Calculated properties

[r²SCAN] O solute atom at the [0001]-tilt Σ7 (21-30) symmetric GB in hexagonal close-packed Ru, one segregated atom for every 0.61 nm² of boundary (remark: not checked against measurements; the host has moments that may be an artifact): free-surface segregation energy from an interstitial site in bulk Ru (negative if bound) (solute left where the cleavage finds it) = -4.04 eV